Ba-Pt-Sn compound BaPt<sub>4</sub>Sn<sub>12</sub> [No. 204] by r2SCAN => dip position in the reflection spectrum 640 nm, reflectivity at the dip 50 %
Sc4GaAlN2 [P-6m2] by r2SCAN => dip position in the reflection spectrum 630 nm, reflectivity at the dip 45 %
Lu-Ni-Al compound LuNiAl<sub>4</sub> [No. 63] by r2SCAN => dip position in the reflection spectrum 650 nm, reflectivity at the dip 58 %
Ba-Rh-Cu compound Ba<sub>2</sub>RhCu [No. 194] by r²SCAN+rVV10 => dip position in the reflection spectrum 610 nm, reflectivity at the dip 39 %